Crystal  Space group  Functional  Remark  Formation energy referenced to the R-3 phases of Li2ReCl6 and Li2ReBr6 [meV/atom]
triclinic Li2ReBr4Cl2  No. 2  PBEsol  not the ground state; doubtful: it includes the strain energy of another functional's geometry  3.091